Formula  Symmetry  Functional  Reflectance trough wavelength [nm]  dip reflectivity R_dip [%]
Zr₂Ru₅GaB₂  P4/mbm  r2SCAN  530  46